TiSi2 growth by thermal ALD from successive pulses of TiF4, SiHCl3 and H2 on a C54-TiSi2(111) substrate with Si termination (doses: 10 Pa for 2 s then 100 Pa for 10 s then 100 Pa for 10 s, with 5 s purges) was studied in a mean-field microkinetic model on rev-vdW-DF2 (worse than guessing on published processes) (remark: this model missed its lab check; some by-products' volatility is assumed; saturation is unsure, as dense layers rebuild the surface; no growth of TiSi2, with solid TiCl3 favoured; that may be false, as this functional puts deposition too far uphill; the amount may depend on the film's assumed reach), where its net GPC (Si, 100 °C) equals 0.00 atoms/nm² and its net GPC (Ti, 100 °C) equals 0.00 atoms/nm².